Task: estimate the r2SCAN result for monoclinic Ir3RuBa2O12 (space group Cm).
Answer: largest sphere-integrated spin magnetic moment 1.23 μ_B

Task: estimate the r2SCAN result for monoclinic Cu2SO4 (space group C2/c).
Answer: 11 component of the elastic stiffness tensor in Voigt notation 39.7 GPa, 12 component of the elastic stiffness tensor in Voigt notation 19.3 GPa, 13 component of the elastic stiffness tensor in Voigt notation 27.6 GPa, 22 component of the elastic stiffness tensor in Voigt notation 38.9 GPa, 23 component of the elastic stiffness tensor in Voigt notation 30.4 GPa and 33 component of the elastic stiffness tensor in Voigt notation 83.1 GPa

Task: estimate the r2SCAN result for hexagonal InBeLa3S7 (space group P63).
Answer: basal-plane hole effective mass 1.7 m₀ and effective mass of holes in the c direction 1.8 m₀

Q: What does r2SCAN give for monoclinic SnPt6Y2 (space group C2/m)?
A: The real part of the dielectric constant at a wavelength of 633 nm is -0.13 and the ε_2 at 633 nm is 23.